Computed values

Formula, Space group, System, Theory, Remark, Result
Ti4C2PSe, "P-6m2, No. 187", -, MACE-MPA-0 (machine-learned potential), -, isotropic shear modulus μ (Hill approximation) 117.0 GPa; E_VRH 286.9 GPa; C11 313.8 GPa; C12 88.44 GPa; C13 116.9 GPa; C33 300.5 GPa
CaMg7, P-6m2, -, DFT-HSE06, -, "near-Fermi-level density of states (DOS, window half-width ≈ 0.4 eV) 0.401 states/eV per atom"
Hf3Ag, P4/mmm, -, HSE12s, without LO-TO splitting, highest optical phonon frequency at Γ 150 cm⁻¹
ordered Ba2Sb0.5P0.5, "P4/mmm, No. 123", -, DFT (LDA), -, mean atomic volume 38 Å³ per atom
KLa2NbO6, "C2/m, No. 12", (010)-plane biaxial strain: -1.5%, DFT-r2SCAN, -, total energy per atom referenced to zero strain 4.761 meV per atom; average of the two in-plane principal stresses (tension taken as positive) -3.310 GPa
IrPt3Rh4, R-3m, at 3 GPa, DFT-r2SCAN, -, lowest zone-center optical phonon frequency (negative if imaginary) 104.4 cm⁻¹
hafnium monosilicide, "Cmcm, No. 63", -, r²SCAN+SOC, doubtful, average electron speed at the Fermi level 5.070 10⁵ m/s
In4Al3Sb4As3, R3m, on the lattice of Ga4Al3Sb4As3, DFT-r2SCAN, -, average nearest-neighbor distance 2.531 Å; average distance from the In site to its 4 nearest neighbors 2.643 Å
TiRuNiZn, Pmmm, -, HISS, -, calculated band-gap energy 0.0 eV
MgPtPdSi, "F-43m, No. 216", -, DFT-HSE06, -, C44 35.06 GPa; VRH Poisson's ratio 0.418; longitudinal wave velocity of the polycrystalline aggregate 4.415 km/s; transverse wave speed cT in a polycrystalline solid 1.657 km/s; Debye temperature from elastic constants 230.0 K
AgCd2InS4, I-42m, -, DFT-r2SCAN, doubtful, average high-frequency dielectric constant 5.984; n∞ (orientational average) 2.446
InB4P4Sb, "I-4, No. 82", -, DFT-r2SCAN, -, formation enthalpy -0.1 eV atom⁻¹